Calculated properties

- triclinic PbRbCsS₃ [P-1], (10-1) facet: DFT-r2SCAN specific surface energy 0.19 J/m^2
- hexagonal ThCa₂O₃ [P6₃/mmc], (10-12) facet: DFT-r2SCAN specific surface energy 0.92 J/m^2
- Ba5Ge2N6 [C2/m], (001) surface: r²SCAN+rVV10 (remark: perhaps lowered by a distortion) specific surface energy 0.69 J/m^2
- cubic Pt₃Th₃Sb₄ [I-43d], (111) facet: DFT-r2SCAN (remark: may be polar) specific surface energy 1.36 J/m^2
- rhombohedral OsRe₃ZrY [R3m], (10-11) facet: DFT-r2SCAN specific surface energy 2.52 J/m^2
- tetragonal PtIr₃P₂ [I4₁md], (001) facet: DFT-r2SCAN specific surface energy 1.72 J/m^2
- orthorhombic ErCs₃As₂ [Pccm], (100) facet: DFT-r2SCAN (remark: may be polar) specific surface energy 0.33 J/m^2
- tetragonal Hg₂AgBS₄ [I-42m], (102) facet: DFT-r2SCAN specific surface energy 0.26 J/m^2
- hexagonal Ta₃MnSe₆ [P6₃22], (0001) facet: r²SCAN+rVV10 specific surface energy 0.67 J/m^2
- MnIn23As7TeSe24 [Cm], (001) surface: r²SCAN+rVV10 (remark: may be polar) specific surface energy 0.56 J/m^2
- trigonal PbHg₂Hf₃Sc₃B₈N [P3m1], (0001) facet: DFT-r2SCAN specific surface energy 0.34 J/m^2
- rhombohedral Bi₂LiTe₄ [R-3m], (0001) facet: r²SCAN+rVV10 specific surface energy 0.19 J/m^2